| compound | space group | system | method | remark | highest phonon wavenumber at q = 0 (without LO–TO splitting) [cm^-1] |
|---|---|---|---|---|---|
| Bi2CsF8Rb | #5 | - | PBEsol | without LO-TO splitting | 420 |
| Cl6RbSbSr | #149 | in the RbCaSbCl6 lattice | PBEsol | without LO-TO splitting | 247 |
| CaCo2Ge2 | #139 | in the BaCo2Ge2 lattice | PBEsol | without LO-TO splitting | 278 |
| AgNSr6 | #12 | - | r2SCAN | without LO-TO splitting | 275 |
| BiCuOTe | #129 | uniaxial [100] strain of -0.75% | PBEsol | without LO-TO splitting | 383 |
| IrNb2Ru5 | #38 | - | PET-MAD-S 1.6 (machine-learned potential) | without LO-TO splitting | 242 |
| LaNiSi2 | R-3m | on the lattice of SrNiSi2 | PBEsol | without LO-TO splitting | 319 |
| CoMo | #123 | under biaxial strain of -2% in the (001) plane | HSE06 | without LO-TO splitting | 259 |